Sr (strontium) in Fm-3m was studied in vdW-DF3-opt2, where its bulk modulus equals 13 GPa. Experimentally, it has a bulk modulus of 11.6 GPa (298 K, isothermal).